| Formula | Symmetry | System | Method | Remark | Result |
|---|---|---|---|---|---|
| a-InGaZnO4 (low density, 4.75 g/cc) | - | O atom (neighbours Ga at 1.84 Å (which has 4 O), Zn at 2.02 Å (4 O), In at 2.09 Å (6 O)), defect-free quenched configuration #3, spectral broadening 1 eV, measured ZnO peak used as the energy calibration standard | LAK with a full core hole on r2SCAN geometries | such values missed their lab check; a learned potential made the glass | oxygen K-edge XAS onset (0.25 Mb cross-section threshold) 531.65 eV; spectral centroid Ec of the oxygen K-edge absorption in the range 528 to 548 eV 538.68 eV; O K-edge XAS peak position (1st of 4 peaks) 533.0 eV; hν at the 2nd of 4 O K-edge absorption maxima 535.7 eV; energy position of peak 3 of 4 in the O K-edge absorption spectrum 540.6 eV; 4th peak energy in O K-XANES (of 4 peaks) 544.8 eV |
| aqueous reaction CH3C(O)OOH + H16OSi10 (SMILES O[SiH]1[SiH]2[SiH2][SiH]3[SiH2][SiH]([SiH2]2)[SiH2][SiH]1[SiH2]3) → CH3COOH + H16O2Si10 (SMILES O[Si]1(O)[SiH]2[SiH2][SiH]3[SiH2][SiH]([SiH2]2)[SiH2][SiH]1[SiH2]3) | - | 1 M in pure H2O, no dissociation, no explicit solvent waters | PBE0-D3(BJ)/SMD//B3LYP-D4 | checked against only a few measurements | free energy of reaction ΔGr (T = 25 °C) -425.9 kJ/mol |
| zinc blende Si0.5Ge0.5 | F-43m | Si self-interstitial (Si(i)), chemically ordered alloy, total spin moment of 0 μ_B in the +2 charge state and 1 μ_B in the +1 charge state | DFT-r2SCAN | it has rearranged away from the named sites; one charge is never the lowest (negative U) | generalised configuration coordinate offset ΔQ between the +2 and +1 charge states 7.33 amu^½ Å; largest atom displacement on changing charge state, +2/+1 0.67 angstrom |
| antiparallel bilayer of WS2 midway between AbA BaB and AbA CbC stacking | - | stacking notation starts at the bottom, capitals mark anions | HSE06-D3(BJ) on r2SCAN+rVV10 geometries | not checked against measurements; sensitive to the layer spacing, which this method didn't relax | relative energy with respect to AbA BaB stacking 33.01 meV per unit cell |